## densified amorphous SiO2, reaction Si-O + HCl → Si-Cl + H-O of one molecule with one Si-O bond, at one 1.63 Å bond picked as typical, with the attacked Si bonded to 4 O, and the leaving O to 2 Si at an angle of 124° to the bond
rev-vdW-DF2 on r²SCAN+rVV10 geometries results
remark: not checked against measurements; the glass is a bond-switching model
E(pre-reaction complex) − E(empty glass) − E(free molecule): 1.33 eV

## Ti grain-boundary diffusion in the Σ = 11 (332)[1-10] symmetric tilt GB of FCC Al
RPBE results
remark: the same calculation in r2SCAN missed its lab check; may depend on the cell's width
minimum activation energy over directions, referenced to bulk diffusion: -0.74 eV
Qgb − Qv + E_seg (minimum over directions, E_seg < 0 for segregation): -0.78 eV

## copper–ligand dissociation step Cu(CH3C(O)CHC(CH2)O)* → Cu* + CH3C(O)CHC(CH2)O* on the Al/Cu-terminated θ-CuAl2(101) slab
harmonic transition-state theory on r²SCAN+rVV10//rev-vdW-DF2 results
remark: the same calculation in rev-vdW-DF2 missed its lab check on barriers; no saddle, as the path falls straight to the products
log10 k_fwd (s⁻¹) at 200 °C: 12.9
log10 k_fwd (s⁻¹) at 300 °C: 12.9
log10 k_fwd (s⁻¹) at 400 °C: 12.8
log10 kb (s⁻¹ per site, unit coverages) at 300 °C: 9.1

## RuSi in Pm-3m, dissolved Na, chemical potentials bounded by the elemental phases or spontaneous vacancy formation, competing compounds not considered
PBEsol on r²SCAN geometries results
remark: the same calculation in r2SCAN missed its lab check; this route is in doubt
equilibrium Ea for Ru-vacancy-assisted diffusion from the ground-state site, Ru-rich: 7.77 eV
equilibrium Ea for Ru-vacancy-assisted diffusion from the ground-state site, Si-rich: 5.01 eV

## C in Fd-3m, interstitial N at the 90° Shockley partial, Burgers vector 1/6⟨112⟩, line along ⟨110⟩, glide plane (111), core structure: glide set, with the double-period reconstruction, one defect per 10.1 Å of line
r2SCAN results
dNN(N), bulk, q = 0: 1.27 angstrom
Lowdin charge of N, bulk defect in charge state 0: -0.24 e
Hirshfeld moment on the N atom in the bulk crystal (q = 0): 0.06 μ_B
V_rel in bulk (charge state 0): 10.1 Å³

## cubic Y2O3, Ge–Hf complex (Ge_Y–Hf_Y), charge -1, spin 1/2, on the Y site with 6 O at a mean 2.28 Å and the Y site with 6 O at a mean 2.28 Å, about C1 symmetry, nucleus: O with 3 Y at 2.14 to 2.21 Å, 3.39 Å from the atom with the most spin
HSE06 results
¹⁷O isotropic hyperfine coupling constant: -11.9 MHz
axial component of the ¹⁷O hyperfine tensor, (A∥ − A_iso)/2: -2.02 MHz
site spin magnetisation (Voronoi-cell integration): 0.026 electrons
s-orbital spin population in the atom's PAW sphere: 0.001 electrons
Np↑ − Np↓ in the atom's PAW sphere: 0.009 electrons

## substitutional W on Ni sites at the (101) twin boundary of MnP-type NiSi, Ni substitutional site, 1.7 Å off the boundary plane, 1 solute/1.01 nm²
r2SCAN results
remark: not checked against measurements
E_seg relative to a substitutional site in bulk NiSi (negative if bound): 0.20 eV

## amorphous InGaZnO4, O atom (bonded to 2 In and 1 Ga; 2.88 Å from the defect) at an O vacancy with one H 3.5 Å away (charge -1; as H on metal; the missing O was bonded to 3 In and 1 Ga; the metals nearest to the vacant site are In at 1.6 Å, In at 1.8 Å, In at 2.2 Å, Zn at 3.5 Å and Ga at 3.6 Å)
LAK on r²SCAN geometries results
remark: such values missed their lab check; a learned potential made the glass; metals trap two of the electrons, and in HSE06 such forms are almost never as stable as charge +1
¹⁷O QCC (C_Q): 3.65 MHz

## cleavage of SiH3Cl* into SiH2Cl* + H* on a CoSi2(111) slab terminated by Si and pre-covered by 3.6 CO per nm², simulation cell of 1.12 nm² in the surface plane
rev-vdW-DF2 results
remark: this method missed its lab check on clean surfaces' barriers; DFT didn't follow the whole path
activation energy (Ea) relative to the adsorbed reactant state: 0.83 eV
reverse activation barrier from the separately adsorbed products: 1.27 eV
ETS relative to the gas-phase reactant: 0.45 eV

## AgCl surface with (100) orientation, reaction Ag* + Cl* + PMe3(g) → Ag vacancy + AgCl(PMe3)(g) at a top Ag atom (originally bonded to 4 Cl), lateral cell area of 1.81 nm²
HSE06-D3(BJ)//r²SCAN+rVV10 results
remark: not checked against measurements; the whole slab distorted, so it may not be the real surface
net reaction energy per atom removed: 0.94 eV

## reaction NiCp2(g) + 5 H2(g) → Ni(s) + 5 C2H4(g)
ωB97M(2) with measured sublimation enthalpies results
remark: the same calculation in ωB97M-V missed its lab check
reaction enthalpy at 298 K: 0.11 eV

## MoC in P-6m2, diffusion of interstitial Ag
PBEsol on r²SCAN geometries results
remark: not checked against measurements
migration energy in the (001) plane: 1.90 eV
activation energy for migration in three dimensions: 3.57 eV
dissolution energy of Ag at the rate-limiting saddle point (reference: bulk silver): 13.09 eV
ΔE (true interstitial − most stable form, on a host atom's site): 1.39 eV
activation energy for migration as a true interstitial, with no stop on a host atom's site: 3.61 eV